an α-In2Se3-type monolayer of GaInSeTe2 (Te-Ga-Se-In-Te from the bottom), relaxed from a polar start, fourfold metal below and sixfold above
functional: r2SCAN+rVV10
a-axis lattice constant: 4.159 angstrom

bilayer of GaSe-type GaInS2 (S-Ga-In-S from the bottom) on PtSe2 sliding from AbC AbbA to AbC BccB stacking, stacking sequence read from the bottom up, capital letters denote anions, lattice-matched by strain
functional: rev-vdW-DF2
remark: not checked against measurements
a-axis lattice constant: 3.723 angstrom
change in the electrostatic potential rise from the vacuum below to the vacuum above: -85.5 mV
switchable vertical polarization in 2D (half the absolute difference in areal dipole density between the two states): 0.379 pC/m

a bilayer of α-In2Se3-type In2S3 (fourfold side up) on α-In2Se3-type In2S3 (fourfold side down) sliding from AbBcA BaCcB to AbBcA CbAaC stacking, at +2% biaxial strain, sites lettered from the bottom, anions in capitals
functional: r2SCAN+rVV10
remark: not checked against measurements
strained lattice constant a (fixed at the isolated layer's value at this strain): 3.945 angstrom
lone α-In2Se3-type In2S3 layer potential step magnitude on this lattice: 1.599 V
change in the electrostatic potential rise from the vacuum below to the vacuum above: 24.6 mV
switchable vertical polarization in 2D (half the absolute difference in areal dipole density between the two states): 0.109 pC/m
layer-layer binding energy: 16.28 meV Å⁻²
critical shear stress for interlayer sliding: 409 MPa

PtSSe (S-Pt-Se from the bottom) on HfS2 bilayer sliding from AbC AcB to AbC BaC stacking, stacking sequence read from the bottom up, capital letters denote anions, lattice-matched by strain
functional: rev-vdW-DF2
remark: not checked against measurements
a-axis lattice constant: 3.622 angstrom
change in the electrostatic potential rise from the vacuum below to the vacuum above: -134.3 mV
switchable vertical polarization in 2D (half the absolute difference in areal dipole density between the two states): 0.595 pC/m